First-principles data

crystal; symmetry; theory; formation energy per atom [eV/atom]
orthorhombic manganese iridium oxide (MnIrO4); Cmmm; DFT-r2SCAN; -1.44
CaMnGe; P4/nmm; DFT-r2SCAN; -0.63
monoclinic iron nickel phosphide (Fe3NiP4); Pm; DFT-r2SCAN; -0.43
rhombohedral lithium praseodymium sulfide (Li3PrS3); R-3; DFT-r2SCAN; -1.79
BaRhPb; C2/m; r2SCAN+rVV10; -0.53
orthorhombic lanthanum nickel silicide (LaNiSi2); Cmcm; DFT-r2SCAN; -0.82
Pd5InAl2; I4/mmm; DFT-PBEsol; -0.76
orthorhombic Th3Al4 intermetallic; Immm; DFT-r2SCAN; -0.42
orthorhombic rubidium strontium bismuth oxide (RbSr2BiO5); Immm; r2SCAN+rVV10; -2.18
rhombohedral B1 Br2 K1 O3 Zn2; R32; DFT-r2SCAN; -1.93
rhombohedral scandium zirconium nitride (ScZrN2); R-3m; DFT-r2SCAN; -2.10
trigonal YTa2Ru3 intermetallic; P-3m1; DFT-r2SCAN; -0.35